one V atom on a substrate-free 1H-MoS<sub>2</sub> single layer with an isolated S vacancy in the upper atomic plane of S, where the adatom comes to rest after approaching the upper face by r²SCAN+rVV10 => Bader charge on the V atom 0.96 e, m<sub>Hirshfeld</sub>(V) 1.86 μB, total magnetization 1 μB, d<sub>min</sub>(V–Mo) 2.57 angstrom, d<sub>min</sub>(V–S) 2.61 angstrom
V adatom on pristine freestanding monolayer h-BN, in its adsorbed configuration by r²SCAN+rVV10 => Bader charge on the V atom 0.22 e, m<sub>Hirshfeld</sub>(V) 4.43 μB, total magnetization 5 μB, d<sub>min</sub>(V–N) 2.25 angstrom
one vanadium atom on free-standing graphene with a six-atom hole (one ring) whose 6 rim atoms each carry one hydrogen atom, in its adsorbed configuration by r²SCAN+rVV10 => Bader charge on the V atom 0.93 e, m<sub>Hirshfeld</sub>(V) 3.07 μB, total magnetization 3 μB, d<sub>min</sub>(V–C) 2.18 angstrom
Ge (space group P63/mmc), V on Ge's site at the I3 (T2) stacking fault on (0001), charge +1 by r²SCAN (remark: the charge may not stay on the guest) => net atomic charge of V from Bader analysis, site nearest the fault plane 1.03 e, shortest interatomic distance from V at the site adjacent to the fault plane (closest site) 2.463 angstrom, QTAIM charge of V at a site remote from the fault 1.03 e, nearest-neighbor distance of V far from the fault 2.466 angstrom